Simulation summary

3C-SiC, vacancy-N pair (V_Si–N_C), in its lowest form at each charge; r²SCAN (remark: the spin is unsure; not checked against measurements); lowest principal value of the elastic dipole (positive if it expands the crystal) (charge +1, Fermi level at the valence band top): -4.6 eV; middle principal value of the elastic dipole (positive if it expands the crystal) (charge +1, Fermi level at the valence band top): -2.2 eV; highest principal value of the elastic dipole (positive if it expands the crystal) (charge +1, Fermi level at the valence band top): 8.7 eV